DFT results

r²SCAN+rVV10 predicts that Sr4AlP4 (space group P42/nmc) (remark: metallic, and in good metals electrons carry most of the heat) has a bulk over shear modulus of 1.96, a longitudinal sound speed of 5.04 km/s, a transverse sound speed of 2.78 km/s, a mean sound speed of 3.09 km/s, a Debye temperature of 306 K and a minimum lattice thermal conductivity of 0.65 W/(m K).

DFT-r2SCAN gives Ba3Sr (space group Cmcm, No. 63) (remark: metallic, and in good metals electrons carry most of the heat) a bulk over shear modulus of 1.51, a longitudinal sound speed of 2.28 km/s, a transverse sound speed of 1.35 km/s, a mean sound speed of 1.50 km/s, a Debye temperature of 112 K and a minimum lattice thermal conductivity of 0.18 W/(m K).

r²SCAN+rVV10 predicts that CdCsTe3Tm (space group Cmcm, No. 63) has a bulk over shear modulus of 1.49, a longitudinal sound speed of 2.66 km/s, a transverse sound speed of 1.58 km/s, a mean sound speed of 1.75 km/s, a Debye temperature of 158 K and a minimum lattice thermal conductivity of 0.30 W/(m K).

DFT-r2SCAN gives CuGeSe7Y3 (space group P63, No. 173) a bulk over shear modulus of 2.08, a longitudinal sound speed of 4.01 km/s, a transverse sound speed of 2.17 km/s, a mean sound speed of 2.42 km/s, a Debye temperature of 252 K and a minimum lattice thermal conductivity of 0.57 W/(m K).

DFT-r2SCAN predicts that LaMgMnGe2 (space group I-4m2) (remark: metallic, and in good metals electrons carry most of the heat) has a bulk over shear modulus of 1.34, a longitudinal sound speed of 4.99 km/s, a transverse sound speed of 3.05 km/s, a mean sound speed of 3.37 km/s, a Debye temperature of 364 K and a minimum lattice thermal conductivity of 0.81 W/(m K).

DFT-r2SCAN predicts that AlSnV6 (space group Pm-3, No. 200) (remark: metallic, and in good metals electrons carry most of the heat) has a bulk over shear modulus of 1.80, a longitudinal sound speed of 5.82 km/s, a transverse sound speed of 3.29 km/s, a mean sound speed of 3.66 km/s, a Debye temperature of 441 K and a minimum lattice thermal conductivity of 1.1 W/(m K).

DFT-r2SCAN predicts that Ti2CrPt (space group P4/mmm) (remark: metallic, and in good metals electrons carry most of the heat) has a bulk over shear modulus of 2.31, a longitudinal sound speed of 5.27 km/s, a transverse sound speed of 2.76 km/s, a mean sound speed of 3.09 km/s, a Debye temperature of 375 K and a minimum lattice thermal conductivity of 1.0 W/(m K).

DFT-r2SCAN gives cubic double perovskite Ba2BiO6Sb a bulk over shear modulus of 2.06, a longitudinal sound speed of 5.48 km/s, a transverse sound speed of 2.98 km/s, a mean sound speed of 3.32 km/s, a Debye temperature of 394 K and a minimum lattice thermal conductivity of 1.0 W/(m K).

DFT-r2SCAN predicts that LaMg4Rh (space group Pmma, No. 51) (remark: metallic, and in good metals electrons carry most of the heat) has a bulk over shear modulus of 2.15, a longitudinal sound speed of 4.39 km/s, a transverse sound speed of 2.35 km/s, a mean sound speed of 2.63 km/s, a Debye temperature of 274 K and a minimum lattice thermal conductivity of 0.62 W/(m K).

DFT-r2SCAN gives AlRh8 (space group I4/mmm, No. 139) (remark: metallic, and in good metals electrons carry most of the heat) a bulk over shear modulus of 2.10, a longitudinal sound speed of 6.09 km/s, a transverse sound speed of 3.29 km/s, a mean sound speed of 3.67 km/s, a Debye temperature of 456 K and a minimum lattice thermal conductivity of 1.2 W/(m K).

DFT-r2SCAN gives Au3InSb2 (space group I4/mmm, No. 139) (remark: metallic, and in good metals electrons carry most of the heat) a bulk over shear modulus of 4.93, a longitudinal sound speed of 2.98 km/s, a transverse sound speed of 1.19 km/s, a mean sound speed of 1.35 km/s, a Debye temperature of 141 K and a minimum lattice thermal conductivity of 0.37 W/(m K).

DFT-r2SCAN predicts that Mo2NiPt (space group Pmmn, No. 59) (remark: metallic, and in good metals electrons carry most of the heat) has a bulk over shear modulus of 2.61, a longitudinal sound speed of 5.64 km/s, a transverse sound speed of 2.84 km/s, a mean sound speed of 3.18 km/s, a Debye temperature of 392 K and a minimum lattice thermal conductivity of 1.1 W/(m K).

DFT-r2SCAN gives Y5Sn2Ge2 (space group Cmce) (remark: metallic, and in good metals electrons carry most of the heat) a bulk over shear modulus of 2.17, a longitudinal sound speed of 4.23 km/s, a transverse sound speed of 2.26 km/s, a mean sound speed of 2.53 km/s, a Debye temperature of 252 K and a minimum lattice thermal conductivity of 0.55 W/(m K).

DFT-r2SCAN predicts that Al3Au4Ca2 (space group Cmce, No. 64) (remark: metallic, and in good metals electrons carry most of the heat) has a bulk over shear modulus of 3.20, a longitudinal sound speed of 3.76 km/s, a transverse sound speed of 1.76 km/s, a mean sound speed of 1.99 km/s, a Debye temperature of 220 K and a minimum lattice thermal conductivity of 0.56 W/(m K).

r²SCAN+rVV10 predicts that BaPdTe3Zr (space group P21/m, No. 11) (remark: metallic, and in good metals electrons carry most of the heat) has a bulk over shear modulus of 2.11, a longitudinal sound speed of 3.42 km/s, a transverse sound speed of 1.84 km/s, a mean sound speed of 2.06 km/s, a Debye temperature of 199 K and a minimum lattice thermal conductivity of 0.42 W/(m K).

DFT-r2SCAN gives In3Sc2Zr3 (space group Pmmm, No. 47) (remark: metallic, and in good metals electrons carry most of the heat) a bulk over shear modulus of 2.40, a longitudinal sound speed of 4.46 km/s, a transverse sound speed of 2.31 km/s, a mean sound speed of 2.58 km/s, a Debye temperature of 273 K and a minimum lattice thermal conductivity of 0.64 W/(m K).